First-principles data

A S-on-O substitution (S_{O}) in m-hafnia (threefold O site, neutral, S relaxed off the site) was studied in r2SCAN, where its closest S···O contact distance among O atoms adjacent to S or to its site before relaxation equals 2.68 Å, its longitudinal spring constant between sulfur and its nearest oxygen atom among the neighbors of its relaxed and initial positions equals 4.4 eV/Å², its d(S–O) for the 2nd closest O neighboring S or its starting site equals 2.85 Å and its S–O bond-stretching force constant k (2nd closest O among the neighbours of S and of its original site) equals 2.9 eV/Å².